Computed values

## ruthenium (0001) surface with an ordered (2×2) oxygen adlayer in hcp hollows at 1/4 monolayer coverage, reaction Ru(EtCp)2 → C14H17Ru* + H* (by C-H scission, on the surface's metal atoms; Ru(EtCp)2 = bis(ethylcyclopentadienyl)ruthenium) at a full inhibitor layer of butanethiol (bound by BuSH → C4H9S* + ½ H2; 5.7 per nm²), at a gas pressure of 10 Pa, in a 1.76 nm² simulation cell
transition-state theory on rev-vdW-DF2//r²SCAN+rVV10 results
remark: not checked against measurements; from a constrained structure, not a true saddle; the final products' energy is unknown; with estimated vibrations
log₁₀ of the net reaction rate per surface site (s⁻¹) at 150 °C, side reactions ignored: -66.9
log₁₀ of the net reaction rate per surface site (s⁻¹) at 250 °C, side reactions ignored: -54.2
log₁₀ of the net reaction rate per surface site (s⁻¹) at 350 °C, side reactions ignored: -45.6

## amorphous HfO2 with 6.7×10¹⁴ OH/cm², (cyclopentadienyl)trimethoxohafnium adsorbed on a full inhibitor layer of acetylacetone (enol) (bound by Hacac + OH* → C5H7O2* + H2O; 3.3 per nm²), less one molecule per cell,, surface cell area 1.19 nm²
optB88-vdW//r²SCAN+rVV10 results
remark: not checked against measurements; one patch of a glass that a learned potential made
E_ads of the molecule (negative = bound): -1.09 eV

## amorphous Al2O3 with 7.2×10¹⁴ OH/cm², reaction O-H* + MoF6 → O-MoF5* + HF at a full inhibitor layer of butylphosphonic acid (bound by BuPO3H2 + OH* → PC4H10O3* + H2O; 5.4 per nm²), at a gas pressure of 10 Pa, in a 1.11 nm² simulation cell
transition-state theory on optB88-vdW//r²SCAN+rVV10 results
remark: not checked against measurements; from a constrained structure, not a true saddle; one patch of a glass that a learned potential made; the reference layer relaxed to a lower form; the slab has a lower form; with estimated vibrations
log10 of the rate constant from the adsorbed state in s⁻¹ at 400 °C: -29.1

## amorphous MoO3, OH coverage 4.1 nm⁻² (native MoOx model), reaction RuCp2 → Ru(C5H5)* + C5H5* (RuCp2 = bis(cyclopentadienyl)ruthenium), at a gas pressure of 10 Pa, in a 1.46 nm² simulation cell
transition-state theory on optB88-vdW//r²SCAN+rVV10 results
remark: r2SCAN+rVV10 missed its lab check on sticking probabilities; a higher saddle may lie on the way; a lower path may exist; a structure isn't fully relaxed; an electron probably moves on adsorption; its electronic state is in doubt; one patch of a glass that a learned potential made; the adsorbed molecule is an ion; the path was followed in a higher electronic state; the product can fall back, so it assumes a further step that takes 1 s; the saddle covers only part of the step; with estimated vibrations
log₁₀ of the net reaction rate per surface site (s⁻¹) at 150 °C, side reactions ignored: -30.4
log₁₀ of the net reaction rate per surface site (s⁻¹) at 250 °C, side reactions ignored: -26.3
log₁₀ of the net reaction rate per surface site (s⁻¹) at 350 °C, side reactions ignored: -24.2
log₁₀ of the net reaction rate per surface site (s⁻¹) at 450 °C, side reactions ignored: -22.6

## Cu(111) (clean surface), reaction [C4H9S]* + SiH2(NEt2)2 → NEt2* + [C4H9S]SiH2(NEt2) (SiH2(NEt2)2 = bis(diethylamino)silane) at a full inhibitor layer of butanethiol (bound by BuSH → C4H9S* + ½ H2; 6.1 per nm²), less one molecule per cell,, at a gas pressure of 10 Pa, in a 1.48 nm² simulation cell
transition-state theory on r²SCAN+rVV10 results
remark: not checked against measurements; from a constrained structure, not a true saddle; the final products' energy is unknown; with estimated vibrations
log₁₀ of the net reaction rate per surface site (s⁻¹) at 150 °C, side reactions ignored: -38.8
log₁₀ of the net reaction rate per surface site (s⁻¹) at 250 °C, side reactions ignored: -31.9
log₁₀ of the net reaction rate per surface site (s⁻¹) at 350 °C, side reactions ignored: -27.2

## (101) surface of α-cristobalite SiO2 at a coverage of 4.9 NH2 nm⁻², tricarbonyl(trimethylenemethane)ruthenium adsorbed, at a gas pressure of 10 Pa, in a 1.63 nm² simulation cell
transition-state theory on r²SCAN+rVV10 results
remark: not checked against measurements; the slab has a lower form; the surface is metastable, as it has a lower form
log10 of the equilibrium fractional coverage of the molecular (non-dissociated) precursor state at 250 °C, ignoring its reactions: -8.3

## clean TiN(100), reaction [C2F3O2]* + Mo(CO)6 → [C2F3O2]Mo(CO)5* + CO at a full inhibitor layer of CF3COOH (bound by CF3COOH → C2O2F3* + ½ H2; 5.6 per nm²), surface cell area 1.78 nm²
r²SCAN+rVV10 results
remark: not checked against measurements; from a constrained structure, not a true saddle
E_TS relative to the separated reactants: 6.44 eV
energy barrier with respect to the adsorbed state: 6.79 eV

## non-crystalline Ta2O5 (OH coverage 4.7 nm⁻²) carrying the Ru(chd)(CO)2* fragment of Ru(chd)(CO)3 → Ru(chd)(CO)2* + CO, reaction Ru(chd)(CO)2* + H2 → Ru(chd)(CO)2(H2) (which leaves the surface), at a gas pressure of 10 Pa, in a 1.27 nm² simulation cell
transition-state theory on r²SCAN+rVV10 results
remark: not checked against measurements; one patch of a glass that a learned potential made; the precursor's own reaction is doubtful; the slab has a lower form
Arrhenius activation energy for desorption of the gaseous product at 250 °C: 0.87 eV
log₁₀ of the Arrhenius prefactor for desorption of the gaseous reaction product, in s⁻¹, at 250 °C: 17.9
base-10 logarithm of the product desorption rate constant in s⁻¹ at 250 °C: 9.5